According to MS0, Cd5MgS4Te2 in P3m1 has a volume of 28 Å³/atom.

At the PBEsol level, TiGeO4 in I-4m2, #119 ((001) plane strained biaxially by +1%) shows a volume of 11 Å³/atom.

At the LDA level, ordered Mg0.5Hg0.5Se in Cm, #8 shows a volume of 26 Å³/atom.

According to EAM (force field), WMo2 in P-1, #2 has a volume of 16 Å³/atom.